{"compound": "interstitial H near the interface of SiO2 on relaxed Si0.25Ge0.75(001)", "system": "depth 8.6 Å in Si0.25Ge0.75 from interface 1, 1 Ge + 1 Si neighbours for q = +1, 1 Si for q = -1", "method": "HISS", "remark": "one site in one model; a metastable level in HSE06; the same calculation in HSE06 missed its lab check", "+1/0 trap level above the Si0.25Ge0.75 valence band edge [eV]": 0.80, "0/-1 trap level above the Si0.25Ge0.75 valence band edge [eV]": 0.34}